Simulation summary

crystal	symmetry	case	functional	remark	result
In<sub>4</sub>AgNi	I422, #97	biaxial ε<sub>∥</sub> = -0.5%, (001) plane	RPBE	-	density of states within about 0.2 eV of the Fermi level 0.497 states/eV per atom
Tl<sub>2</sub>V<sub>3</sub>Y<sub>3</sub>C<sub>2</sub>	P-4m2, #115	-	DFT (PBE)	doubtful	density of states within about 0.2 eV of the Fermi level 0.567 states/eV per atom; spin polarisation near the Fermi level 11.63 %; largest spin moment on one atom 1.661 μB
HgNi<sub>4</sub>Fe<sub>3</sub>	Pmmm, #47	+1.6% biaxial strain parallel to (001), zero out-of-plane strain	vdW-DF-cx	-	density of states within about 0.2 eV of the Fermi level 0.825 states/eV per atom; spin polarisation near the Fermi level -56.10 %; largest spin moment on one atom 2.868 μB
AlHf	P-6m2, #187	fixed TiAl cell	r2SCAN meta-GGA	-	density of states within about 0.2 eV of the Fermi level 0.938 states/eV per atom; mean Fermi velocity 4.219 10⁵ m/s
Ga<sub>3</sub>NPAs	P3m1, #156	-	DFT (PBEsol)	-	density of states within about 0.2 eV of the Fermi level 0.085 states/eV per atom
Sn<sub>3</sub>Si<sub>2</sub>C<sub>3</sub>	Pm, #6	-	DFT (PBEsol)	-	density of states within about 0.2 eV of the Fermi level 0.066 states/eV per atom
MoNbN<sub>2</sub>	Pmm2, #25	biaxial ε<sub>∥</sub> = -1.2%, (001) plane	DFT (PBE)	-	density of states within about 0.2 eV of the Fermi level 0.393 states/eV per atom; energy relative to the unstrained cell 7.363 meV/atom; mean in-plane stress, positive in tension -9.468 GPa
yttrium nickel borocarbide	I4/mmm, #139	-	DFT-LDA	-	density of states within about 0.2 eV of the Fermi level 0.475 states/eV per atom